Calculated properties

1. Pt4Cd [R-3m]: PET-OMAD-S (machine-learned potential) VRH shear modulus G 47.98 GPa, VRH Young's modulus 134.1 GPa, C<sub>11</sub> 290.8 GPa, C<sub>12</sub> 174.9 GPa, C<sub>13</sub> 180.6 GPa, C<sub>33</sub> 313.8 GPa
2. ordered AlP<sub>0.5</sub>As<sub>0.5</sub> [P-4m2], -1.2% uniaxial strain parallel to [001]: PBEsol on HSE06 bands with spin–orbit coupling (remark: doubtful) average μ<sub>e</sub> perpendicular to the stress direction at T = 300 K 575.8 cm²/Vs, hole mobility parallel to the applied stress at 300 K 162.3 cm²/Vs